Computed values

r²SCAN predicts that tetragonal Rb$_{2}$TlHoF$_{6}$ (I4/m) has an E$_{form}$ of -3.35 eV/atom.
r²SCAN predicts that orthorhombic TlRhUS$_{3}$ (Cmcm) has a density of states at the Fermi energy of 0.47 per eV per atom.
r2SCAN+rVV10 shifted to the HSE06 gap gives triclinic C$_{7}$H$_{17}$Cl$_{3}$NOTa (P$\bar{1}$) a refractive index at 589 nm at 12° to the c axis of 1.69, a n(589 nm) at 6° from the a axis of 1.76 and a refractive index at 589 nm for light polarized at 18° to b of 1.78.
r²SCAN gives tetragonal ZrIrPtZn (I$\bar{4}$m2) a magnitude of the Zn quadrupole coupling constant of 2.42 MHz and a highest Zn NQR frequency of 0.727 MHz.
HSE06 predicts that orthorhombic RbCdHfF$_{7}$ (Cmcm) has a calculated energy gap of 7.44 eV.
r²SCAN gives orthorhombic Nb$_{3}$Ru (Cmcm) an intraband plasma frequency of 5.36 eV, a √⟨v_F²⟩ of 5.52 ×10⁵ m/s, a ρ$_{0}$ × λ of 10.4 ×10⁻¹⁶ Ω m², a min. plasma freq. of 5.17 eV, a maximum plasma frequency of 5.58 eV and a ρ$_{0λ}$ along the best axis of 10.0 ×10⁻¹⁶ Ω m².
r2SCAN+U gives NiCO3 (R-3c) an antiferromagnetic-to-paramagnetic transition temperature of 17 K, a magnetic transition temperature (MFA) of 25 K, a paramagnetic Curie–Weiss temperature of -9.5 K, a magnon energy bandwidth of 7.3 meV and a maximum spin wave speed c$_{max}$ of 1.7 km/s. Experimentally, NiCO3 (R-3c) has a Néel temperature of 25 K.
r²SCAN predicts that tetragonal LaMg$_{2}$NiAl (P4/mmm) has an atomic volume of 21.5 Å³/atom.
r²SCAN gives tetragonal RhAu$_{4}$ (I4/m) a density of states at the Fermi energy of 0.46 per eV per atom.
r2SCAN+rVV10 gives orthorhombic KCdPuTe$_{3}$ (Cmcm) a local magnetic moment on Pu of 5.00 μ_B.
r²SCAN predicts that tetragonal Sc$_{3}$RuAl$_{2}$ (P4/mmm) has a per-atom electron population of the occupied Sc(3d) states of 1.9, a mean energy of the filled scandium 3d states measured from the Fermi level of -1.83 eV, a per-atom electron population of the occupied Ru(4d) states of 7.4, a mean energy of the filled ruthenium 4d states measured from the Fermi level of -2.12 eV, a per-atom electron population of the occupied Al(3p) states of 2.4 and a mean energy of the filled aluminum 3p states measured from the Fermi level of -2.38 eV.
r²SCAN predicts that ZrNi4Zn (F-43m) has a single-crystal elastic constant C11 of 269 GPa, a single-crystal elastic constant C12 of 147 GPa and a single-crystal elastic constant C44 of 91.6 GPa.
r²SCAN gives YAlGe (P-6m2) a bare conduction-electron plasma energy E$_{p}$ of 2.31 eV, a lowest bulk plasmon energy of 15.28 eV, a plasmonic FOM (−Re ε/Im ε) at 633 nm of 0.07, a solar absorptance at zero transmittance of 43 %, a visible light transmittance of a 10 nm film of 22 % and a width of the hyperbolic frequency range of 0.00 eV.
r²SCAN gives orthorhombic Ni$_{2}$Pt$_{2}$Cu (Immm) a product of resistivity and electron mean free path along the least favourable axis of 12.2 ×10⁻¹⁶ Ω m² and a transport spin polarisation of 54 %.
r2SCAN+rVV10 gives tetragonal Ni$_{5}$SiTe$_{2}$ (I4/mmm) a per-atom electron population of the occupied Ni(3d) states of 8.9, a mean energy of the filled nickel 3d states measured from the Fermi level of -2.35 eV, a per-atom electron population of the occupied Si(3p) states of 3.1, a mean energy of the filled silicon 3p states measured from the Fermi level of -5.21 eV, a per-atom electron population of the occupied Te(5s) states of 1.9 and a mean energy of the filled tellurium 5s states measured from the Fermi level of -12.06 eV.
r2SCAN+rVV10 predicts that triclinic C$_{14}$H$_{26}$N$_{4}$ (P$\bar{1}$) has an E above hull of 160 meV per atom, an atomization energy per atom of 4.34 eV/atom and a calculated density of 1.23 g/cm^3.
r²SCAN predicts that monoclinic NH$_{4}$NaLi$_{2}$(SO$_{4}$)$_{2}$ (C2) has a single-crystal elastic constant C11 of 57.3 GPa, a single-crystal elastic constant C12 of 20.5 GPa, a single-crystal elastic constant C13 of 22.8 GPa, a single-crystal elastic constant C22 of 70.8 GPa, a single-crystal elastic constant C23 of 23.9 GPa and a single-crystal elastic constant C33 of 55.2 GPa.
r2SCAN with spin–orbit coupling predicts that trigonal LaYTeO$_{6}$ (P$\bar{3}$1c) has a r2SCAN E$_{g}$ w/ SOC of 4.07 eV.
HSE06 gives orthorhombic Ca$_{2}$YGaTe$_{5}$ (Cmc2$_{1}$) a calculated minimum direct energy gap of 1.39 eV, a calculated E$_{g}$ (with SOC) of 1.13 eV and a calculated direct gap E$_{g}$,dir with spin-orbit coupling included of 1.13 eV.
r2SCAN+rVV10 predicts that CaLa4Y3Te8 (R-3m) has a width of the hyperbolic frequency range of 0.00 eV and a mean ε2 over 800–2500 nm (interband only, no Drude term) of 3.7.
r2SCAN+U predicts that rhombohedral MnFeTi(PO$_{4}$)$_{3}$ (R3c) has a nearest-neighbour bond length d(P–O) of 1.51 angstrom, a nearest-neighbour bond length d(Ti–O) of 1.88 angstrom, a nearest-neighbour bond length d(Fe–O) of 1.92 angstrom and a nearest-neighbour bond length d(Mn–O) of 2.21 angstrom.
r²SCAN gives VOs (Pm-3m) a small-sphere absorption in water over the 400–700 nm range of 7.4 μm²/μm³ and a small-sphere absorption in water over the 700–1350 nm range of 5.0 μm²/μm³.
r2SCAN+rVV10 predicts that orthorhombic TlAmBr$_{3}$ (Cmcm) has a local magnetic moment on Am of 6.59 μ_B.
r²SCAN predicts that Sr2AgAu4Al3 (P-4m2) has a real part of the relative permittivity at 633 nm of -15 and an imaginary permittivity ε″ at 633 nm of 12.
r2SCAN+rVV10 predicts that C16H12O5Zn (P2/c) has an E above hull of 159 meV per atom, an atomization energy per atom of 5.27 eV/atom and a calculated density of 1.78 g/cm^3.
r²SCAN predicts that cubic RuPt$_{7}$ (Fm$\bar{3}$m) has a shear modulus G of 70.0 GPa, an E of 193 GPa, a lateral contraction ratio ν of 0.38, a calculated density of 20.1 g/cm^3, a K of 260 GPa and a universal elastic anisotropy (A$_{U}$) of 0.31.
r²SCAN gives orthorhombic Sc$_{3}$PtN (Pnma) a per-atom electron population of the occupied Sc(3d) states of 1.7, a mean energy of the filled scandium 3d states measured from the Fermi level of -2.38 eV, a per-atom electron population of the occupied Pt(5d) states of 9.0, a mean energy of the filled platinum 5d states measured from the Fermi level of -3.52 eV, a per-atom electron population of the occupied N(2p) states of 4.3 and a mean energy of the filled nitrogen 2p states measured from the Fermi level of -4.00 eV.
r²SCAN predicts that monoclinic SrAs$_{2}$P (C2/m) has an E$_{form}$ of -0.74 eV/atom.
r2SCAN+rVV10 shifted to the HSE06 gap predicts that orthorhombic ZnSb$_{2}$O$_{3}$Cl$_{2}$ (Pnma) has a refractive index for 589 nm light polarised parallel to the a-axis of 2.03, a b-axis refractive index at 589 nm of 2.05 and a c-axis refractive index at 589 nm of 2.07.
r2SCAN+rVV10 predicts that monoclinic Na$_{4}$Ca$_{2}$SnP$_{4}$ (Cc) has an effective hole mass along a direction tilted 7° from the normal to the a–b plane of 0.27 m₀, an effective hole mass parallel to b of 1.4 m₀ and a hole eff. mass (7° from a) of 1.6 m₀.
r2SCAN+rVV10 gives cubic Cs$_{2}$NaZrCl$_{6}$ (Fm$\bar{3}$m) a nearest-neighbour bond length d(Zr–Cl) of 2.54 angstrom, a nearest-neighbour bond length d(Na–Cl) of 2.71 angstrom and a nearest-neighbour bond length d(Cs–Cl) of 3.71 angstrom.
r2SCAN+U predicts that orthorhombic LaMn$_{2}$CmO$_{6}$ (Pmc2$_{1}$) has an E$_{form}$ of -2.94 eV/atom.